Calculated properties

Q: What does PBEsol on HSE06 geometries give for a Ru-on-Hf substitution in m-HfO<sub>2</sub> (charge +2, spin 1, about C1 symmetry, nucleus: O with 1 Ru at 1.98 Å and 2 Hf at 2.11 Å, 1.98 Å from the atom with the most spin)?
A: The isotropic ¹⁷O hyperfine coupling a is -3.87 MHz, the axial ¹⁷O hyperfine coupling b (A∥ = a + 2b) is -4.28 MHz, the quadrupole coupling eQVzz/h of ¹⁷O is -5.70 MHz and the net spin on the atom (in its Voronoi cell) is 0.055 electrons.

Q: What does HSE give for Na on Ga's site in beta-Ga2O3 in C2/m (charge -1, spin 1/2, on the Ga site with 6 O at a mean 2.00 Å, about C1 symmetry, nucleus: O with 3 Ga at 1.84 to 1.97 Å, 2.8 Å from the atom with the most spin)?
A: The isotropic ¹⁷O hyperfine coupling a is -13.8 MHz, the axial ¹⁷O hyperfine coupling b (A∥ = a + 2b) is -9.93 MHz, the quadrupole coupling eQVzz/h of ¹⁷O is 4.24 MHz, the field-gradient asymmetry η is 0.48, the net spin on the atom (in its Voronoi cell) is 0.055 electrons and the net s spin on the atom (in its PAW sphere) is 0.002 electrons.

Q: What does DD-PBE0 on HSE06 geometries give for Li on Zn's site next to N on O's site in InGaZnO4 in P2/m (Ga and Zn ordered in rows, charge +1, spin 1/2, on the O site with 2 Ga and 2 Zn at a mean 2.03 Å, about C1 symmetry, nucleus: O with 2 Ga at 1.89 to 1.90 Å, 1 Li at 2.00 Å and 1 Zn at 2.21 Å, 3.35 Å from the atom with the most spin) (remark: this charge is never the stable one)?
A: The isotropic ¹⁷O hyperfine coupling a is -6.27 MHz, the axial ¹⁷O hyperfine coupling b (A∥ = a + 2b) is -2.57 MHz, the quadrupole coupling eQVzz/h of ¹⁷O is 4.50 MHz and the net spin on the atom (in its Voronoi cell) is 0.014 electrons.

Q: What does PBEsol on HSE06 geometries give for an Al-on-Hf substitution in ordered Hf<sub>0.5</sub>Zr<sub>0.5</sub>O<sub>2</sub> in Pc, #7 (polar orthorhombic phase, Hf and Zr in alternate (001) planes, charge +1, spin 1, about C1 symmetry, nucleus: O with 1 Hf at 2.02 Å, 1 Zr at 2.12 Å and 1 O at 2.26 Å, 2.78 Å from the atom with the most spin) (remark: a lower, rearranged state exists)?
A: The isotropic ¹⁷O hyperfine coupling a is -10.9 MHz, the axial ¹⁷O hyperfine coupling b (A∥ = a + 2b) is -38.6 MHz, the quadrupole coupling eQVzz/h of ¹⁷O is -7.77 MHz and the net spin on the atom (in its Voronoi cell) is 0.501 electrons.